DFT results

Formula & System & Theory & Remark & q (stable for all E$_{F}$ in the 1L-WSe$_{2}$ gap) [e] \\
\hline
O vacancy with added 2 F near the interface of amorphous HfO2 on monolayer WSe2 & z = 2.0 Å into amorphous HfO$_{2}$, with z = 0 at interface 1 & HISS & one site in one model; shallow levels aren't counted & 0.00 \\